Relaxed structures from a DFT study of these cases:
- tetrakis(ethylmethylamido)hafnium adsorbed on α-cristobalite SiO2(101) with 4.9 Cl per nm²
- the reaction Cl* + Hf(NEtMe)4 → NEtMe* + HfCl(NEtMe)3 (Hf(NEtMe)4 = tetrakis(ethylmethylamido)hafnium) on α-cristobalite SiO2(101) with 4.9 Cl per nm²

They can include metastable forms and reference structures, such as a clean host or a free molecule. Learned potentials proposed many of the starting structures, and made any amorphous part.

A slab (C12Cl8H40HfN4O56Si32), relaxed in r2SCAN+rVV10 with the first 40 atoms held:
153
Lattice="12.8567 0 0 -2.0524 12.6918 0 0 0 32.5" pbc="T T F"
H 7.08 2.814 6
H 3.353 5.987 6
H -0.375 9.16 6
H 8.755 12.333 6
H 1.73 0.184 6.474
H 10.859 3.357 6.474
H 7.132 6.53 6.474
H 3.405 9.703 6.474
O 5.86 1.102 7.332
O 2.133 4.275 7.332
O 11.262 7.448 7.332
O 7.535 10.621 7.332
Si 6.589 2.542 7.355
Si 2.862 5.715 7.355
Si -0.866 8.888 7.355
Si 8.264 12.061 7.355
Si 2.254 0.294 7.843
O 9.266 0.518 7.774
Si 11.383 3.467 7.843
O 5.539 3.691 7.774
Si 7.656 6.64 7.843
O 1.812 6.864 7.774
Si 3.929 9.813 7.843
O 10.942 10.037 7.774
O 0 2.816 7.898
O 9.129 5.989 7.898
O 5.402 9.162 7.898
O 1.675 12.335 7.898
Si 5.232 0.017 8.345
O 2.383 1.84 8.29
Si 1.505 3.19 8.345
O 11.512 5.013 8.29
Si 10.634 6.363 8.345
O 7.785 8.186 8.29
Si 6.907 9.536 8.345
O 4.058 11.358 8.29
O 7.806 2.577 8.414
O 4.078 5.75 8.414
O 0.351 8.923 8.414
O 9.48 12.096 8.414
Si 9.103 1.718 8.842
Si 5.375 4.891 8.843
Si 1.649 8.065 8.844
Si 10.778 11.238 8.842
O 10.407 2.674 8.866
O 6.68 5.846 8.865
O 2.952 9.021 8.865
O -0.775 12.194 8.866
O 5.261 0.637 9.837
O 1.542 3.812 9.838
O 10.662 7.003 9.829
O 6.942 10.178 9.831
O 8.904 1.111 10.322
O 5.174 4.288 10.325
O 1.459 7.461 10.328
O 10.581 10.632 10.323
Si 10.159 6.738 11.337
O 5.693 8.473 11.336
Si 6.433 9.908 11.338
Si 4.767 0.398 11.353
O 0.313 2.128 11.404
Si 1.045 3.566 11.352
O 9.437 5.295 11.361
O 1.971 11.659 11.421
O 11.045 0.617 11.795
Si 9.57 1.274 11.785
O 3.736 1.568 11.768
O 7.313 3.79 11.795
Si 5.841 4.457 11.787
O 0.002 4.726 11.766
O 3.584 6.963 11.83
Si 2.111 7.625 11.799
O 9.113 7.884 11.777
O -0.144 10.132 11.808
Si -1.619 10.791 11.791
O 5.395 11.061 11.785
O 9.717 2.832 12.181
O 5.996 6.016 12.176
O 2.26 9.183 12.195
O -1.467 12.348 12.195
Si 12.528 0.974 12.325
Si 8.803 4.151 12.301
Si 5.083 7.337 12.305
Si 1.338 10.495 12.336
O 6.022 0.466 12.365
O 2.289 3.636 12.38
O 11.41 6.808 12.353
O 7.674 9.957 12.371
O 8.622 0.513 12.84
Si 3.577 2.774 12.834
O 4.891 3.707 12.85
Si -0.171 5.94 12.82
O 1.143 6.872 12.844
Si 8.962 9.102 12.831
O 10.277 10.032 12.835
Si 5.246 12.286 12.832
Cl 8.753 4.776 14.221
Cl 5.095 7.991 14.212
Cl 12.456 1.57 14.256
Cl 1.266 11.071 14.274
Cl 3.321 2.051 14.698
Cl -0.493 5.233 14.679
H 2.976 6.069 14.652
Cl 8.705 8.417 14.711
Cl 4.963 11.62 14.714
H 4.01 4.972 15.581
C 3.113 5.591 15.635
H 2.133 8.091 15.728
H 2.256 4.916 15.781
H 6.03 3.773 15.909
H 6.397 5.489 16.084
H 6.406 9.515 16.526
C 6.396 4.53 16.62
H 1.143 6.908 16.568
N 3.21 6.575 16.698
C 2.079 7.483 16.65
H 7.447 4.287 16.844
H 4.691 9.18 16.781
H 5.622 1.897 17.194
C 5.658 9.243 17.286
H 1.145 9.095 17.735
N 5.602 4.619 17.829
H 8.05 8.374 17.782
H 4.078 2.312 17.944
N 5.99 7.992 17.938
C 1.979 8.401 17.857
H 2.885 8.999 17.991
H 5.611 10.08 18.003
C 5.146 2.183 18.134
Hf 4.686 6.414 18.112
H 7.88 5.996 18.506
C 7.306 8.088 18.544
C 5.746 3.469 18.699
H 5.277 1.355 18.834
H 1.819 7.83 18.773
H 6.814 3.3 18.917
H 2.946 4.7 19.121
C 7.761 6.808 19.224
H 7.309 8.911 19.28
H 5.268 3.699 19.657
H 8.719 6.965 19.723
C 2.899 5.319 20.029
N 3.837 6.427 19.957
H 7.043 6.48 19.983
H 1.857 5.664 20.124
H 4.497 9.08 20.163
H 3.11 4.653 20.878
H 5.713 8.143 21.03
C 3.725 7.293 21.108
C 4.674 8.475 21.055
H 2.688 7.662 21.194
H 4.539 9.108 21.934
H 3.91 6.715 22.029

A slab (C12Cl8H40HfN4O56Si32), relaxed in r2SCAN+rVV10 with the first 40 atoms held:
153
Lattice="12.8567 0 0 -2.0524 12.6918 0 0 0 32.5" pbc="T T F"
H 7.08 2.814 6
H 3.353 5.987 6
H -0.375 9.16 6
H 8.755 12.333 6
H 1.73 0.184 6.474
H 10.859 3.357 6.474
H 7.132 6.53 6.474
H 3.405 9.703 6.474
O 5.86 1.102 7.332
O 2.133 4.275 7.332
O 11.262 7.448 7.332
O 7.535 10.621 7.332
Si 6.589 2.542 7.355
Si 2.862 5.715 7.355
Si -0.866 8.888 7.355
Si 8.264 12.061 7.355
Si 2.254 0.294 7.843
O 9.266 0.518 7.774
Si 11.383 3.467 7.843
O 5.539 3.691 7.774
Si 7.656 6.64 7.843
O 1.812 6.864 7.774
Si 3.929 9.813 7.843
O 10.942 10.037 7.774
O 0 2.816 7.898
O 9.129 5.989 7.898
O 5.402 9.162 7.898
O 1.675 12.335 7.898
Si 5.232 0.017 8.345
O 2.383 1.84 8.29
Si 1.505 3.19 8.345
O 11.512 5.013 8.29
Si 10.634 6.363 8.345
O 7.785 8.186 8.29
Si 6.907 9.536 8.345
O 4.058 11.358 8.29
O 7.806 2.577 8.414
O 4.078 5.75 8.414
O 0.351 8.923 8.414
O 9.48 12.096 8.414
Si 9.103 1.719 8.847
Si 5.375 4.891 8.842
Si 1.649 8.065 8.844
Si 10.778 11.238 8.842
O 10.408 2.673 8.866
O 6.679 5.846 8.866
O 2.953 9.02 8.865
O -0.775 12.193 8.866
O 5.252 0.648 9.832
O 1.536 3.81 9.839
O 10.686 7.01 9.825
O 6.95 10.154 9.839
O 8.907 1.129 10.336
O 5.163 4.286 10.321
O 1.454 7.464 10.328
O 10.575 10.636 10.323
O 9.448 5.28 11.306
Si 10.167 6.726 11.324
Si 6.441 9.907 11.35
Si 4.769 0.403 11.351
O 0.325 2.123 11.423
Si 1.049 3.563 11.357
O 5.681 8.484 11.393
O 1.992 11.654 11.42
O 11.043 0.635 11.808
Si 9.566 1.288 11.805
O 3.727 1.555 11.785
O 7.312 3.793 11.766
Si 5.839 4.453 11.779
O 0.003 4.716 11.78
O 3.575 6.96 11.826
Si 2.103 7.626 11.799
O 9.116 7.873 11.751
O -0.14 10.14 11.788
Si -1.619 10.789 11.788
O 5.417 11.085 11.755
O 9.703 2.843 12.222
O 5.987 6.012 12.172
O 2.256 9.182 12.204
O -1.478 12.341 12.207
O 6.037 0.489 12.343
Si 12.528 0.974 12.341
Si 8.795 4.172 12.279
Si 5.067 7.324 12.325
Si 1.338 10.499 12.331
O 2.302 3.644 12.374
O 11.397 6.781 12.367
O 7.682 9.944 12.385
Si 3.58 2.774 12.839
O 4.901 3.695 12.846
Si -0.169 5.932 12.833
O 1.139 6.872 12.845
Si 8.974 9.078 12.821
O 10.288 10.011 12.829
Si 5.245 12.292 12.818
O 8.626 0.512 12.859
Cl 8.711 4.909 14.155
Cl 12.454 1.559 14.277
Cl 5.035 7.914 14.26
Cl 1.237 11.09 14.263
Cl 3.311 2.086 14.715
Cl -0.444 5.237 14.706
Cl 8.752 8.348 14.685
Cl 4.893 11.566 14.66
H 7.325 2.1 14.967
H 7.687 10.986 15.223
H 9.629 2.471 15.578
H 7.919 12.669 15.697
C 7.057 2.147 16.038
C 8.036 11.638 16.036
H 6.193 1.499 16.19
H 6.749 3.186 16.238
H 9.11 11.438 16.174
C 9.324 2.576 16.635
H 9.05 3.638 16.753
N 8.163 1.738 16.88
H 6.87 9.371 16.944
H 2.814 11.167 16.93
H 11.364 2.904 17.222
H 4.378 10.394 17.163
N 7.288 11.409 17.258
H 10.84 1.238 17.451
C 10.52 2.282 17.525
H 4.4 1.541 17.748
H 8.426 9.701 17.69
C 7.372 10.023 17.68
C 3.597 10.963 17.673
H 3.481 0.038 17.894
Hf 8.134 0.118 18.128
N 4.145 12.167 18.265
C 4.063 0.776 18.45
H 3.156 10.305 18.44
H 10.299 2.489 18.573
C 6.77 9.793 19.058
H 5.729 10.129 19.108
C 5.254 0.134 19.157
H 3.394 1.246 19.174
H 6.777 8.732 19.31
H 5.785 0.908 19.723
H 7.531 2.385 19.831
H 7.335 10.322 19.828
N 8.84 0.744 19.943
H 2.834 12.105 19.907
H 8.455 12.208 20.078
C 8.242 1.928 20.529
C 9.995 0.273 20.681
H 9.005 2.693 20.747
H 10.716 1.1 20.809
H 7.698 1.732 21.463
H 6.89 11.568 21.958
C 7.613 12.381 22.053
H 8.513 11.993 22.535
H 9.236 0.444 22.713

A slab (C12Cl8H40HfN4O56Si32), relaxed in r2SCAN+rVV10 with the first 40 atoms held:
153
Lattice="12.8567 0 0 -2.0524 12.6918 0 0 0 32.5" pbc="T T F"
H 7.08 2.814 6
H 3.353 5.987 6
H -0.375 9.16 6
H 8.755 12.333 6
H 1.73 0.184 6.474
H 10.859 3.357 6.474
H 7.132 6.53 6.474
H 3.405 9.703 6.474
O 5.86 1.102 7.332
O 2.133 4.275 7.332
O 11.262 7.448 7.332
O 7.535 10.621 7.332
Si 6.589 2.542 7.355
Si 2.862 5.715 7.355
Si -0.866 8.888 7.355
Si 8.264 12.061 7.355
Si 2.254 0.294 7.843
O 9.266 0.518 7.774
Si 11.383 3.467 7.843
O 5.539 3.691 7.774
Si 7.656 6.64 7.843
O 1.812 6.864 7.774
Si 3.929 9.813 7.843
O 10.942 10.037 7.774
O 0 2.816 7.898
O 9.129 5.989 7.898
O 5.402 9.162 7.898
O 1.675 12.335 7.898
Si 5.232 0.017 8.345
O 2.383 1.84 8.29
Si 1.505 3.19 8.345
O 11.512 5.013 8.29
Si 10.634 6.363 8.345
O 7.785 8.186 8.29
Si 6.907 9.536 8.345
O 4.058 11.358 8.29
O 7.806 2.577 8.414
O 4.078 5.75 8.414
O 0.351 8.923 8.414
O 9.48 12.096 8.414
Si 9.103 1.719 8.844
Si 5.377 4.892 8.847
Si 1.647 8.065 8.84
Si 10.778 11.238 8.842
O 10.408 2.673 8.866
O 6.679 5.848 8.866
O 2.953 9.018 8.866
O -0.775 12.194 8.865
O 5.266 0.639 9.839
O 1.536 3.819 9.834
O 10.666 6.996 9.834
O 6.957 10.167 9.829
O 8.898 1.126 10.329
O 5.193 4.294 10.335
O 1.426 7.46 10.317
O 10.581 10.631 10.321
Si 1.041 3.558 11.347
Si 10.173 6.725 11.347
Si 6.443 9.899 11.332
Si 4.772 0.383 11.355
O 0.315 2.118 11.389
O 9.453 5.279 11.364
O 5.711 8.46 11.355
O 1.979 11.641 11.394
O 3.577 6.953 11.744
O 5.396 11.057 11.733
O 11.04 0.618 11.786
Si 9.562 1.271 11.796
O 3.736 1.542 11.787
O 7.317 3.808 11.846
Si 5.839 4.457 11.81
O -0.004 4.707 11.782
Si 2.104 7.615 11.774
O 9.125 7.869 11.794
O -0.142 10.13 11.803
Si -1.616 10.79 11.788
O 9.702 2.821 12.227
O 5.97 6.013 12.222
O 2.259 9.17 12.181
O -1.47 12.345 12.193
Si 12.523 0.972 12.315
Si 8.815 4.161 12.335
Si 5.048 7.33 12.292
Si 1.345 10.488 12.321
O 6.019 0.436 12.38
O 2.295 3.629 12.36
O 11.421 6.789 12.369
O 7.683 9.959 12.363
O 8.62 0.483 12.838
Si 3.568 2.761 12.836
Si -0.153 5.927 12.834
O 1.166 6.851 12.836
Si 8.967 9.101 12.832
O 10.285 10.026 12.833
Si 5.249 12.249 12.817
O 4.887 3.686 12.855
Cl 12.441 1.577 14.241
Cl 8.814 4.848 14.236
Cl 4.904 7.993 14.194
Cl 1.288 11.087 14.253
Cl 3.257 2.075 14.707
Cl -0.414 5.243 14.712
Cl 8.689 8.449 14.717
Cl 4.992 11.47 14.655
H 7.868 1.746 15.241
H 6.112 1.57 15.415
H 6.836 3.176 15.422
H 4.883 5.015 15.703
C 6.981 2.147 15.758
H 6.667 6.562 15.753
H 10.022 2.771 16.297
H 5.318 0.064 16.799
C 4.932 4.906 16.799
C 6.754 6.501 16.847
H 11.573 2.306 17.016
H 4.67 3.867 17.024
H 7.826 6.559 17.067
H 6.471 8.638 17.091
H 7.851 0.134 17.157
N 7.14 2.108 17.199
C 10.558 2.639 17.24
H 4.145 5.542 17.228
N 6.259 5.213 17.297
H 4.984 7.704 17.256
H 11.122 4.704 17.449
C 6.054 7.703 17.475
C 7.157 0.759 17.741
C 5.78 0.1 17.788
H 10.056 1.847 17.8
C 10.594 3.93 18.033
H 3.798 11.766 18.159
Hf 7.34 3.803 18.298
N 9.279 4.404 18.392
H 5.121 0.665 18.451
H 9.752 6.475 18.53
H 6.174 7.691 18.561
H 7.558 0.795 18.76
H 11.198 3.785 18.945
C 9.337 5.652 19.132
H 4.682 3.839 19.392
H 8.334 5.97 19.456
H 9.949 5.565 20.043
N 6.59 3.349 20.152
C 5.155 3.498 20.319
H 8.928 1.922 20.47
H 4.678 2.547 20.603
H 9.219 3.573 21.019
H 4.903 4.235 21.096
C 8.696 2.646 21.257
C 7.199 2.87 21.375
H 6.716 1.924 21.676
H 9.096 2.259 22.195
H 7.003 3.576 22.2

A slab (C12Cl8H40HfN4O56Si32), relaxed in r2SCAN+rVV10 with the first 40 atoms held:
153
Lattice="12.8567 0 0 -2.0524 12.6918 0 0 0 32.5" pbc="T T F"
H 7.08 2.814 6
H 3.353 5.987 6
H -0.375 9.16 6
H 8.755 12.333 6
H 1.73 0.184 6.474
H 10.859 3.357 6.474
H 7.132 6.53 6.474
H 3.405 9.703 6.474
O 5.86 1.102 7.332
O 2.133 4.275 7.332
O 11.262 7.448 7.332
O 7.535 10.621 7.332
Si 6.589 2.542 7.355
Si 2.862 5.715 7.355
Si -0.866 8.888 7.355
Si 8.264 12.061 7.355
Si 2.254 0.294 7.843
O 9.266 0.518 7.774
Si 11.383 3.467 7.843
O 5.539 3.691 7.774
Si 7.656 6.64 7.843
O 1.812 6.864 7.774
Si 3.929 9.813 7.843
O 10.942 10.037 7.774
O 0 2.816 7.898
O 9.129 5.989 7.898
O 5.402 9.162 7.898
O 1.675 12.335 7.898
Si 5.232 0.017 8.345
O 2.383 1.84 8.29
Si 1.505 3.19 8.345
O 11.512 5.013 8.29
Si 10.634 6.363 8.345
O 7.785 8.186 8.29
Si 6.907 9.536 8.345
O 4.058 11.358 8.29
O 7.806 2.577 8.414
O 4.078 5.75 8.414
O 0.351 8.923 8.414
O 9.48 12.096 8.414
Si 9.108 1.727 8.823
Si 5.375 4.888 8.843
Si 1.65 8.064 8.846
Si 10.773 11.237 8.833
O 10.409 2.681 8.864
O 6.679 5.845 8.866
O 2.95 9.023 8.868
O -0.779 12.192 8.867
O 1.559 3.838 9.826
O 10.687 6.972 9.842
O 6.884 10.186 9.847
O 5.294 0.566 9.874
O 8.907 1.118 10.283
O 5.196 4.244 10.315
O 1.482 7.436 10.324
O 10.528 10.599 10.289
O 0.602 1.935 11.308
Si 1.184 3.437 11.341
O 9.662 5.076 11.324
Si 4.978 0.268 11.438
Si 10.294 6.563 11.35
O 5.921 8.359 11.378
Si 6.567 9.844 11.408
O -0.021 10.117 11.437
O 11.193 0.629 11.568
O 2.21 11.519 11.562
Si 9.661 1.131 11.7
O 7.418 3.731 11.689
Si 5.934 4.366 11.748
O 3.702 6.966 11.71
Si -1.524 10.658 11.684
Si 2.185 7.518 11.778
O 3.902 1.38 11.924
O 0.06 4.442 11.914
O 9.194 7.595 11.911
Si 12.648 0.87 12.203
O 6.073 5.909 12.168
O 7.959 9.858 12.242
O 5.544 10.799 12.193
O -1.451 12.181 12.21
O 9.719 2.642 12.293
O 2.486 3.549 12.287
Si 8.897 4.016 12.266
O 11.591 6.645 12.308
Si 5.191 7.248 12.271
O 2.205 9.033 12.319
Si 1.338 10.385 12.285
O 6.29 0.376 12.368
O 8.866 0.143 12.632
O 10.545 9.732 12.743
Si 3.72 2.679 12.849
O 5.061 3.572 12.848
Si -0.034 5.757 12.848
O 1.336 6.594 12.79
Si 9.145 8.936 12.805
Si 5.387 12.165 13.133
Cl 12.523 1.57 14.108
H 7.357 2.131 14.131
Cl 0.661 10.884 14.138
Cl 8.784 4.751 14.159
Cl 5.118 7.777 14.222
H 8.022 11.403 14.253
Cl 3.842 10.919 14.389
H 9.619 1.167 14.521
Cl 8.823 8.444 14.745
H 5.957 1.276 14.81
Cl 3.334 2.142 14.765
Cl -0.354 5.24 14.775
N 7.77 0.162 14.888
C 7.025 1.452 14.922
C 9.197 0.439 15.214
C 7.963 11.86 15.241
H 8.981 12.062 15.579
H 7.198 1.959 15.875
H 7.537 11.123 15.93
H 9.212 0.906 16.196
H 6.374 8.454 16.627
H 1.763 10.991 16.583
H 3.971 7.924 16.717
H 2.873 9.294 16.731
H 0.968 12.555 16.712
Hf 4.764 11.726 16.754
C 3.725 8.851 17.249
C 1.7 11.891 17.192
N 4.855 9.767 17.266
N 2.996 12.532 17.298
C 6.128 9.087 17.492
H 8.141 1.879 17.585
H 6.921 9.842 17.556
H 4.119 1.673 17.686
H 5.865 1.693 17.829
H 10.52 0.984 17.871
C 4.979 1.09 18.048
H 1.298 11.599 18.171
N 5.95 12.576 18.215
H 3.393 8.577 18.259
C 8.434 1.258 18.436
C 9.933 1.431 18.677
H 10.185 2.491 18.738
H 5.485 7.378 18.672
C 6.176 8.218 18.747
H 7.18 7.809 18.872
H 7.893 1.67 19.304
H 5.664 10.864 19.41
C 6.255 11.776 19.401
H 7.315 11.497 19.471
C 4.877 0.9 19.557
H 10.242 0.963 19.612
H 5.923 8.784 19.644
H 3.978 0.346 19.831
H 5.744 0.346 19.921
H 4.842 1.866 20.066
H 6.007 12.337 20.314

A slab (C12Cl8H40HfN4O56Si32), relaxed in r2SCAN+rVV10 with the first 40 atoms held:
153
Lattice="12.8567 0 0 -2.0524 12.6918 0 0 0 32.5" pbc="T T F"
H 7.08 2.814 6
H 3.353 5.987 6
H -0.375 9.16 6
H 8.755 12.333 6
H 1.73 0.184 6.474
H 10.859 3.357 6.474
H 7.132 6.53 6.474
H 3.405 9.703 6.474
O 5.86 1.102 7.332
O 2.133 4.275 7.332
O 11.262 7.448 7.332
O 7.535 10.621 7.332
Si 6.589 2.542 7.355
Si 2.862 5.715 7.355
Si -0.866 8.888 7.355
Si 8.264 12.061 7.355
Si 2.254 0.294 7.843
O 9.266 0.518 7.774
Si 11.383 3.467 7.843
O 5.539 3.691 7.774
Si 7.656 6.64 7.843
O 1.812 6.864 7.774
Si 3.929 9.813 7.843
O 10.942 10.037 7.774
O 0 2.816 7.898
O 9.129 5.989 7.898
O 5.402 9.162 7.898
O 1.675 12.335 7.898
Si 5.232 0.017 8.345
O 2.383 1.84 8.29
Si 1.505 3.19 8.345
O 11.512 5.013 8.29
Si 10.634 6.363 8.345
O 7.785 8.186 8.29
Si 6.907 9.536 8.345
O 4.058 11.358 8.29
O 7.806 2.577 8.414
O 4.078 5.75 8.414
O 0.351 8.923 8.414
O 9.48 12.096 8.414
Si 9.103 1.718 8.845
Si 5.376 4.891 8.843
Si 1.648 8.065 8.842
Si 10.778 11.237 8.843
O 10.408 2.673 8.866
O 6.679 5.847 8.866
O 2.953 9.02 8.866
O -0.775 12.193 8.866
O 5.266 0.645 9.835
O 1.539 3.824 9.833
O 10.665 7.003 9.832
O 6.948 10.162 9.834
O 8.904 1.12 10.331
O 5.179 4.281 10.323
O 1.443 7.462 10.322
O 10.577 10.633 10.323
Si 4.771 0.387 11.348
Si 1.042 3.557 11.344
O 9.441 5.288 11.349
Si 10.168 6.731 11.343
Si 6.446 9.909 11.344
O 0.313 2.116 11.367
O 5.707 8.475 11.391
O 1.99 11.64 11.39
O 11.04 0.62 11.805
Si 9.565 1.278 11.799
O 3.728 1.54 11.778
O 7.316 3.788 11.805
Si 5.84 4.445 11.788
O -0.003 4.704 11.784
O 3.585 6.96 11.782
Si 2.111 7.619 11.785
O 9.124 7.875 11.798
O -0.139 10.135 11.793
Si -1.615 10.79 11.788
O 5.409 11.073 11.755
O 9.713 2.833 12.208
O 5.988 6.004 12.18
O 2.26 9.173 12.196
O -1.47 12.346 12.194
Si 12.531 0.978 12.311
Si 8.805 4.159 12.306
Si 5.068 7.318 12.31
Si 1.345 10.493 12.319
O 6.021 0.456 12.368
O 2.29 3.621 12.365
O 11.417 6.786 12.364
O 7.694 9.972 12.366
Si 3.571 2.758 12.831
O 4.889 3.685 12.842
Si -0.156 5.927 12.832
O 1.162 6.853 12.836
Si 8.971 9.105 12.839
O 10.294 10.024 12.84
Si 5.246 12.274 12.826
O 8.616 0.513 12.854
Cl 12.486 1.613 14.229
Cl 8.766 4.834 14.211
Cl 4.99 7.909 14.242
Cl 1.273 11.108 14.244
Cl 3.293 2.068 14.704
Cl -0.423 5.254 14.712
Cl 8.685 8.451 14.724
Cl 4.954 11.539 14.681
H 7.81 1.541 15.542
H 6.228 2.304 15.602
H 8.388 11.72 15.681
H 9.407 0.454 15.801
C 7.17 2.178 16.157
H 7.651 3.164 16.213
C 8.096 12.553 16.343
H 11.036 0.495 16.474
H 2.907 10.174 16.614
H 4.962 9.052 16.77
H 2.649 12.656 16.792
H 4.96 3.573 16.981
N 6.976 1.617 17.479
H 1.25 11.815 17.486
H 8.794 10.366 17.639
C 3.089 10.688 17.574
C 2.322 11.995 17.598
N 7.588 12.078 17.617
C 5.18 9.569 17.716
H 4.262 2.173 17.802
H 6.265 9.68 17.779
N 4.513 10.858 17.776
C 4.93 3.027 17.925
Hf 5.656 12.516 18.166
H 2.688 10.013 18.349
C 8.601 11.259 18.26
H 9.556 11.81 18.283
C 6.321 2.576 18.367
H 6.958 3.473 18.469
H 4.855 8.901 18.528
H 2.477 12.521 18.545
H 4.5 3.693 18.676
H 6.246 2.128 19.361
H 7.319 10.263 19.712
C 8.257 10.821 19.672
H 8.858 1.616 19.983
H 9.046 10.174 20.059
N 5.554 12.63 20.183
H 8.159 11.679 20.338
H 4.601 10.852 20.627
C 8.342 1.046 20.765
C 4.981 11.728 21.161
H 7.699 1.758 21.299
H 3.049 12.69 21.332
H 9.109 0.696 21.473
H 5.77 11.368 21.843
C 3.851 12.339 21.986
H 6.25 0.493 22.582
H 3.435 11.601 22.674

A slab (C3Cl7H16NO56Si32), relaxed in r2SCAN+rVV10 with the first 40 atoms held:
115
Lattice="12.8567 0 0 -2.0524 12.6918 0 0 0 32.5" pbc="T T F"
H 7.08 2.814 6
H 3.353 5.987 6
H -0.375 9.16 6
H 8.755 12.333 6
H 1.73 0.184 6.474
H 10.859 3.357 6.474
H 7.132 6.53 6.474
H 3.405 9.703 6.474
O 5.86 1.102 7.332
O 2.133 4.275 7.332
O 11.262 7.448 7.332
O 7.535 10.621 7.332
Si 6.589 2.542 7.355
Si 2.862 5.715 7.355
Si -0.866 8.888 7.355
Si 8.264 12.061 7.355
Si 2.254 0.294 7.843
O 9.266 0.518 7.774
Si 11.383 3.467 7.843
O 5.539 3.691 7.774
Si 7.656 6.64 7.843
O 1.812 6.864 7.774
Si 3.929 9.813 7.843
O 10.942 10.037 7.774
O 0 2.816 7.898
O 9.129 5.989 7.898
O 5.402 9.162 7.898
O 1.675 12.335 7.898
Si 5.232 0.017 8.345
O 2.383 1.84 8.29
Si 1.505 3.19 8.345
O 11.512 5.013 8.29
Si 10.634 6.363 8.345
O 7.785 8.186 8.29
Si 6.907 9.536 8.345
O 4.058 11.358 8.29
O 7.806 2.577 8.414
O 4.078 5.75 8.414
O 0.351 8.923 8.414
O 9.48 12.096 8.414
Si 9.105 1.72 8.837
Si 5.375 4.889 8.84
Si 1.65 8.066 8.844
Si 10.776 11.238 8.841
O 10.407 2.677 8.864
O 6.677 5.848 8.866
O 2.953 9.021 8.866
O -0.776 12.191 8.866
O 5.283 0.635 9.839
O 1.546 3.824 9.832
O 10.683 7 9.83
O 6.9 10.151 9.847
O 8.92 1.105 10.309
O 5.183 4.251 10.307
O 1.466 7.473 10.333
O 10.56 10.63 10.318
Si 10.2 6.74 11.345
Si 4.834 0.371 11.369
O 0.376 2.108 11.401
Si 1.086 3.554 11.353
O 9.453 5.313 11.38
Si 6.467 9.935 11.393
O 2.042 11.625 11.407
O 5.763 8.487 11.51
O 11.09 0.614 11.741
O 7.361 3.753 11.744
O -0.109 10.119 11.688
Si 9.618 1.286 11.753
O 3.774 1.517 11.801
Si 5.885 4.411 11.753
O 0.032 4.689 11.803
O 3.626 6.973 11.779
Si 2.144 7.616 11.794
O 9.164 7.893 11.784
Si -1.584 10.777 11.76
O 5.434 11.062 11.89
O 9.796 2.85 12.124
O 6.042 5.975 12.111
O 2.271 9.166 12.24
O -1.429 12.329 12.175
Si 12.564 0.954 12.299
O 2.355 3.629 12.349
Si 8.838 4.132 12.278
Si 5.116 7.271 12.33
O 7.777 10.019 12.34
Si 1.343 10.484 12.292
O 6.072 0.436 12.388
O 11.46 6.79 12.355
O 8.678 0.576 12.829
Si 3.624 2.753 12.827
O 4.951 3.669 12.835
Si -0.123 5.923 12.835
O 1.207 6.831 12.842
Si 9.021 9.121 12.824
O 10.367 10.008 12.847
Si 5.323 12.312 12.942
Cl 12.453 1.536 14.236
Cl 8.741 4.694 14.222
Cl 1.101 11.105 14.206
Cl 5.036 7.643 14.319
H 3.921 10.298 14.334
N 5.266 11.896 14.565
Cl 3.327 2.103 14.715
Cl -0.417 5.26 14.717
Cl 8.71 8.433 14.696
H 8.005 11.859 15.037
C 4.405 10.873 15.123
H 8.324 0.93 15.222
C 6.057 12.612 15.573
H 4.98 10.168 15.73
H 3.622 11.311 15.752
C 7.358 11.901 15.915
H 7.178 10.879 16.251
H 7.486 0.028 16.468
H 7.893 12.429 16.708

A molecule (C9ClH24HfN3), relaxed in r2SCAN+rVV10:
38
C9ClH24HfN3
Cl -1.329 -0.452 -2.957
Hf -0.442 -0.048 -0.763
C 0.069 -3.184 -0.938
C -0.383 -2.87 0.478
N -0.704 -1.464 0.665
C -1.189 -1.214 2.01
H -0.727 -3 -1.661
H 0.938 -2.583 -1.225
H 0.361 -4.232 -1.022
H 0.403 -3.163 1.193
H -1.261 -3.488 0.725
H -1.402 -0.154 2.154
H -2.106 -1.782 2.22
H -0.444 -1.511 2.762
C -3.401 0.843 -0.173
C -2.489 1.962 0.304
N -1.083 1.693 0.045
C -0.255 2.808 0.465
H -3.148 -0.112 0.299
H -3.346 0.72 -1.256
H -4.438 1.061 0.083
H -2.783 2.903 -0.187
H -2.638 2.124 1.384
H -0.521 3.731 -0.069
H 0.798 2.596 0.281
H -0.375 3.009 1.54
C 3.362 0.509 0.774
C 2.65 -0.427 -0.199
N 1.542 0.193 -0.902
C 1.944 1.153 -1.917
H 2.662 0.872 1.529
H 3.791 1.372 0.263
H 4.175 -0.013 1.281
H 3.376 -0.819 -0.928
H 2.262 -1.286 0.357
H 1.065 1.551 -2.439
H 2.586 0.689 -2.678
H 2.48 2.014 -1.498
